Computed values

We ran HSE06 ΔSCF on r2SCAN geometries on a Ga atom (neighbours O at 1.92, 1.97, 2.00, 2.02 and 2.06 Å; H at 1.72 Å; nearest metal Ga at 2.96 Å; 1.72 Å from the defect) at interstitial H (charge -1; as H on metal; nearest metals Ga at 1.7 Å, Zn at 1.8 Å, Ga at 2.5 Å, In at 2.9 Å and In at 3.2 Å) in InGaZnO4 quenched into the amorphous state at 3 K ps⁻¹ (remark: not checked against measurements; a learned potential made the glass; usually not the lowest form at this charge; without the cell's charged background, about 0.2 eV higher per unit of positive charge) and found that its core-level Ga 2p binding-energy shift (relative to its element's mean in the defect-free film) is -0.44 eV.